Calculated properties

When interstitial hydrogen near the interface between amorphous Al₂O₃ and the underlying amorphous InGa₃Zn₂O₈ (5.5 Å into the amorphous InGa3Zn2O8 from interface 2, bonded to 1 O at charge +1, bonded to 2 Ga at charge -1) is calculated with HISS (remark: one site in one model; a metastable level in HSE06; the same calculation in HSE06 missed its lab check), the (0/-1) charge transition level above the a-InGa₃Zn₂O₈ VBM is 2.16 eV.